ordered Si0.5Ge0.5 (space group Cc); DFT-PBEsol; minimum nearest-neighbour distance for Si: 2.354 Å
coesite (silicon dioxide) (space group C2/c); DFT-PBEsol; minimum nearest-neighbour distance for Si: 1.616 Å
SiS2 (space group P21/c); PBE+D3(BJ); minimum nearest-neighbour distance for Si: 2.134 Å
SiP2O7 (silicon diphosphate) (space group P2_1/c); DFT-PBEsol; minimum nearest-neighbour distance for Si: 1.751 Å